First-principles data

AuAgRh2Ba4N2 (space group P4/mmm) (P4/mmm site ordering, fraction of unlike pairs = 100%) was studied in DFT-HSE06 (remark: doubtful: it includes the strain energy of another functional's geometry), where its energy per atom referenced to the I4/mmm atomic arrangement equals -0.115 meV/atom.